DFT results

Compound, Symmetry, Functional, Remark, Lowest optical phonon at the zone centre (negative if imaginary) [cm⁻¹]
Ga2ZnCuIr4, P4/mmm, PET-MAD-S 1.6 (machine-learned potential), -, 58.84
Cd3Al2O6, R3m, PBEsol, -, 21.02
Nb2Cr4Mo3, P-3m1, SevenNet-0 (machine-learned potential), -, 85.53
Ir2Co5Ni3, P3m1, PET-OMat-S (machine-learned potential), -, 38.77
SnFe2Zr, Fm-3m, WC, -, 204.6
GaAl3Cd2S8, C2, PET-MAD-S 1.6 (machine-learned potential), -, 52.42
La3Si2, P4/mbm, PET-OMat-S (machine-learned potential), -, 34.71
Pd8Mo, I4/mmm, MACE-MPA-0 (machine-learned potential), -, 102.0
NiCo5Ir4, P-6m2, MACE-MPA-0 (machine-learned potential), -, 31.87
UAg2F6, P-62m, PBEsol, -, 21.02
Mo2Al3Nb4, P-3m1, MACE-MPA-0 (machine-learned potential), -, 93.44
GaHf2N, P6_3/mmc, PBEsol, -, 57.94
Au2Pb5, R-3m, MACE-MPA-0 (machine-learned potential), -, 27.40
CdAg2SiSSe3, Cm, GAM, -, 35.69
Co3Ni, P4/mmm, EAM (force field), -, 145.4
Bi2ZnZr6, P-62m, PET-MAD-S 1.6 (machine-learned potential), -, 80.20
SnZnNb4C2, P-6m2, PET-OMat-S (machine-learned potential), -, 66.83
In2NiIr2Ti3Mg, Amm2, SevenNet-0 (machine-learned potential), -, 53.65
ZnPb5S3Te3, P3m1, SevenNet-l3i5 (machine-learned potential), -, -45.91
Cu5Ag, P-62m, BLYP, -, 89.99
W2MgO6, P-31m, PET-OMAD-S (machine-learned potential), -, -298.1
FeC4N6, P42/mnm, PBEsol, -, 36.19
CuCoTi2, I4/mmm, PET-OMat-S (machine-learned potential), -, 102.1
BiCoHf3, P2_1/m, PBEsol, -, 49.26
Nb3W7, C2/m, PET-MAD-S 1.6 (machine-learned potential), -, 113.7
PbZnSe2, Pmmn, rev-vdW-DF2, -, 13.13
TaCs3SeTe3, R3m, r2SCAN, -, 28.28
ZnBaSb2, P4/nmm, PET-OMAD-S (machine-learned potential), -, -89.31
SnPTe3, P2_1/m, PET-MAD-S 1.6 (machine-learned potential), -, -68.53
FeCSi, C2/m, MACE-MPA-0 (machine-learned potential), not the ground state; doubtful: it relaxed to a cell whose proportions differ from the given one's by over 8%, 101.6
GaNiLaSi, Cmcm, HSE06, -, 85.28
Au4Nb3, I4/mmm, MACE-MPA-0 (machine-learned potential), -, 51.82